Computed values

SiH3CH3 adsorbate on a tetragonal WSi2(112) slab with Si termination and a pre-existing F adlayer of 16.9 atoms nm⁻², simulation cell of 1.24 nm² in the surface plane
functional: rev-vdW-DF2
remark: the surface itself rearranges; the layer rearranges into a lower form than its reference; the layer has a lower arrangement that the search missed; may include a further rebuilding of the surface
internal C-H bond length of the adsorbate: 1.10 angstrom
internal C-Si bond length of the adsorbate: 1.87 angstrom
longest silicon-hydrogen bond length in the adsorbate: 1.50 angstrom